First-principles data

According to r2SCAN, a Ga atom (with a share of the trapped electrons; neighbours O at 1.84, 1.90 and 1.94 Å; nearest metal Ga at 2.42 Å; 1.64 Å from the defect) at an O vacancy (charge 0; the missing O was bonded to 3 Ga; nearest metals Ga at 1.5 Å, Ga at 1.6 Å, Ga at 2.3 Å, In at 3.5 Å and Ga at 3.7 Å) in amorphous In-Ga mixed oxide with a molar In-to-Ga ratio of 1:5 (remark: such values missed their lab check; a learned potential made the glass) has a ⁷¹Ga NMR quadrupolar coupling parameter C_Q of -20.3 MHz and an asymmetry η$_Q$ of the quadrupole coupling tensor of 0.68.
According to HSE06 on r2SCAN geometries, a Ga atom (bonded to 4 O; 3.39 Å from the defect) at an O vacancy holding two H (charge 0; as two H on metals; the missing O was bonded to 3 Ga; nearest metals Ga at 1.7 Å, Ga at 1.9 Å, Ga at 2.3 Å, Ga at 3.3 Å and Ga at 3.4 Å) in amorphous Ga-Zn oxide (Ga:Zn = 5:1) (remark: such values missed their lab check; a learned potential made the glass; the sign means little, as η is near 1) has a ⁷¹Ga NMR quadrupolar coupling parameter C_Q of -16.1 MHz.